Simulation summary

compound, space group, functional, remark, GeI2–CdI2 mixing energy (R-3m endmembers as reference) [meV per atom]
CdGe3I8, R-3m, DFT-HSE06, doubtful: it includes the strain energy of another functional's geometry, 5.780
CdGeI4, P2/m, DFT-HSE06, doubtful: it includes the strain energy of another functional's geometry, 7.819